LAK + Landauer transport run on N at the grain boundary of a Σ5 (001) twist bicrystal of fcc Ir, interstitial, 2.71 solute atoms/nm² (remark: the same calculation in r2SCAN missed its lab check on pure metals' clean boundaries; may not be converged) finished: excess specific resistance relative to the clean boundary = -0.030 fΩ m², RA = 0.593 fΩ m², mean electron reflectance = 54.2 %, Landauer–Büttiker conductance per unit area = 0.9129 ×10¹⁵ S/m²
PBEsol with spin–orbit coupling + Landauer transport run on Si segregated to the Σ3 (111)[1-10] symmetric tilt GB in body-centred cubic W, interstitial, 2.87 solute atoms/nm² (remark: the same calculation in r2SCAN missed its lab check on pure metals' clean boundaries; may not be converged) finished: excess specific resistance relative to the clean boundary = -0.070 fΩ m², RA = 1.38 fΩ m², mean electron reflectance = 52.2 %, Landauer–Büttiker conductance per unit area = 0.3789 ×10¹⁵ S/m²